Task: estimate the GGA-PBEsol result for amorphous PtSi (melt-quenched) (remark: a learned potential made the glass).
Answer: typical dNN(Pt–Pt) 2.79 angstrom, characteristic distance from Pt to its nearest Si neighbour 2.37 angstrom and typical dNN(Si–Si) 2.70 angstrom

Q: What does GGA-PBEsol give for random substitution of platinum by aluminum in Pt2Al3 in No. 164 (Pt-site fraction 15%, overall site fraction 6.0/100)?
A: The typical nearest-neighbor distance d(Pt–Pt) is 2.97 angstrom, the typical distance d(Pt–Al) to the closest Al atom is 2.48 angstrom and the typical nearest-neighbor distance d(Al–Al) is 2.78 angstrom.